{"compound": "amorphous InGaZnO4 quenched at 3 K/ps", "system": "In atom (bonded to 6 O; 2.81 Å from the defect) at an O vacancy holding two H (charge +2; as one H on metal and a hydroxyl; the missing O was bonded to 3 In and 1 Zn; nearest metals In at 2.1 Å, In at 2.1 Å, In at 2.6 Å, Zn at 2.7 Å and Ga at 3.2 Å)", "method": "r²SCAN", "remark": "such values missed their lab check, which had only other elements; a learned potential made the glass", "C_Q(¹¹⁵In) [MHz]": 168, "quadrupole asymmetry parameter η": 0.70}
{"compound": "amorphous In-Ga oxide (In:Ga = 3:1)", "system": "In atom (bonded to 6 O at 2.14 to 2.27 Å), defect-free, quenched sample 3", "method": "r²SCAN with semicore states", "remark": "such values missed their lab check, which had only other elements; a learned potential made the glass", "C_Q(¹¹⁵In) [MHz]": -155}
{"compound": "a-InGaZnO (In:Ga:Zn = 2:1:1)", "system": "In atom (bonded to 5 O at 2.03 to 2.39 Å), defect-free quenched configuration #6", "method": "r²SCAN", "remark": "such values missed their lab check, which had only other elements; a learned potential made the glass", "C_Q(¹¹⁵In) [MHz]": 182, "quadrupole asymmetry parameter η": 0.62}
{"compound": "a-InGaZnO (In:Ga:Zn = 10:1:1)", "system": "In atom (bonded to 5 O; 2.79 Å from the defect) at an O vacancy holding one H (charge +1; as H on metal; the missing O was bonded to 3 In; nearest metals In at 1.9 Å, In at 2.2 Å, In at 2.8 Å, In at 3.3 Å and In at 3.6 Å)", "method": "HSE06 on r²SCAN geometries", "remark": "such values missed their lab check, which had only other elements; a learned potential made the glass", "C_Q(¹¹⁵In) [MHz]": 330}